Simulation summary

DFT (r2SCAN) predicts that dissolved Cr in Zr [P63/mmc] (remark: this method missed its lab check on differences between solutes) has an equilibrium Ea for diffusion via vacancies, from the ground-state site of 3.06 eV.